## noncrystalline SiO₂ surface with 4.1 OH per 100 Å², etch step (*O)SiF3 + PF3(g) → *OPF2 + SiF4(g) (PF3 breaking the last Si-O back bond; once the site has reacted with 2 HF), scission of the 1.60 Å bond at the Si with starting bonds Si-F 1.56, 1.57, 1.57 Å and Si-O 1.60 Å, in-plane cell area 1.45 nm²
rev-vdW-DF2//r2SCAN+rVV10 results
remark: not checked against measurements; one patch of a glass that a learned potential made; one site of one small amorphous model; the surface is metastable, as it has a lower form
adsorption energy before reaction (negative if bound): -0.29 eV
reaction energy (from the separated reactants to the separated products): 0.36 eV
reaction energy (from the separated reactants to the separated products, at the best site found): 0.03 eV
reaction energy (from the separated reactants to the adsorbed products, before desorption): 0.16 eV